1. Pt₄Zn₂Si [P4/mmm]: r2SCAN intrinsic resistivity at 300 K 5.7 uOhm cm
2. Heusler ScPd₂In [Fm3̄m]: r2SCAN intrinsic resistivity at 300 K 16.9 uOhm cm
3. RhTe₂ [C2/m]: r2SCAN intrinsic resistivity at 300 K 27.4 uOhm cm
4. Zr₂Ge₂SbTe [P4mm]: r2SCAN intrinsic resistivity at 300 K 33.3 uOhm cm
5. LiMgInSn [P4mm]: r2SCAN intrinsic resistivity at 300 K 7.8 uOhm cm
6. Zr2CdZnAl4 [P4/mmm]: r2SCAN intrinsic resistivity at 300 K 7.3 uOhm cm
7. Ni₂CuAgSn₄ [P3̄m1]: PBEsol intrinsic resistivity at 300 K 8.5 uOhm cm
8. Sc₅S₆ [C2/m]: r2SCAN intrinsic resistivity at 300 K 29.5 uOhm cm
9. NbGaGe [Cmcm]: r2SCAN intrinsic resistivity at 300 K 22.8 uOhm cm
10. MgB [P6₃/mmc]: PBEsol intrinsic resistivity at 300 K 6.7 uOhm cm
11. LiAl₃ [P6₃/mmc]: r2SCAN intrinsic resistivity at 300 K 7.3 uOhm cm
12. SrNiPF [P4/nmm]: PBEsol intrinsic resistivity at 300 K 52.1 uOhm cm
13. Os₂HfAl [Fm3̄m]: r2SCAN intrinsic resistivity at 300 K 18.7 uOhm cm
14. YbHgSn [P6₃mc]: r2SCAN intrinsic resistivity at 300 K 41.3 uOhm cm
15. Pd₂Hg [Immm]: PBEsol intrinsic resistivity at 300 K 2.7 uOhm cm
16. Ti2InB2 [P-6m2]: PBEsol intrinsic resistivity at 300 K 14.1 uOhm cm
17. Nb₃Bi₂ [I4/mmm]: PBEsol intrinsic resistivity at 300 K 35.1 uOhm cm
18. SrCaPd₂H₄ [P4mm]: r2SCAN intrinsic resistivity at 300 K 10.4 uOhm cm
19. cubic ZrN: r2SCAN intrinsic resistivity at 300 K 14.4 uOhm cm; vs experiment: resistivity 14 μΩ cm (ceramic, 293 K, sintered body)
20. Sc2TcCu [P4/mmm]: r2SCAN intrinsic resistivity at 300 K 17.9 uOhm cm
21. Sc3TlN [Pm-3m]: r2SCAN intrinsic resistivity at 300 K 22.2 uOhm cm
22. Pd3CdTlPb [P-6m2]: PBEsol intrinsic resistivity at 300 K 13.3 uOhm cm
23. Na₂PdH₂ [I4/mmm]: r2SCAN intrinsic resistivity at 300 K 36.6 uOhm cm
24. CaOs₂Si₂ [I4/mmm]: PBEsol intrinsic resistivity at 300 K 20.6 uOhm cm
25. NbTc₂Ge [Fm3̄m]: PBEsol intrinsic resistivity at 300 K 15.9 uOhm cm
26. ZrP [R3m]: r2SCAN intrinsic resistivity at 300 K 38.4 uOhm cm
27. BaCu₆P₂ [P4/mmm]: r2SCAN intrinsic resistivity at 300 K 19.4 uOhm cm
28. V₅BeB₃P₃ [P3m1]: r2SCAN intrinsic resistivity at 300 K 25.8 uOhm cm
29. ZrOs [Pm3̄m]: r2SCAN intrinsic resistivity at 300 K 4.1 uOhm cm
30. Na₃HgTl [R3m]: PBEsol intrinsic resistivity at 300 K 34.9 uOhm cm
31. KBaSb2O6 [Fm-3m]: PBEsol intrinsic resistivity at 300 K 45.5 uOhm cm
32. LiAu₂ [Immm]: PBEsol intrinsic resistivity at 300 K 4.4 uOhm cm